Computed values

formula, symmetry, theory, result
Mg3Rh2Pd, Cmmm, DFT (r2SCAN), imaginary dielectric function ε2 (interband only) at 0.5 eV 48; imaginary dielectric function ε2 (interband only) at 0.75 eV 26; imaginary dielectric function ε2 (interband only) at 1 eV 18; imaginary dielectric function ε2 (interband only) at 1.25 eV 17; imaginary dielectric function ε2 (interband only) at 1.5 eV 18; imaginary dielectric function ε2 (interband only) at 2 eV 17
Y3Sc2Cu3, #71, DFT (r2SCAN), imaginary dielectric function ε2 (interband only) at 3 eV 7.7; imaginary dielectric function ε2 (interband only) at 5 eV 7.3
Sr2MgPd3Al4, P-4m2, DFT (r2SCAN), imaginary dielectric function ε2 (interband only) at 3 eV 3.8; imaginary dielectric function ε2 (interband only) at 5 eV 4.3
La2Pd3ZnAl4, #115, DFT (r2SCAN), imaginary dielectric function ε2 (interband only) at 3 eV 6.4; imaginary dielectric function ε2 (interband only) at 5 eV 7.2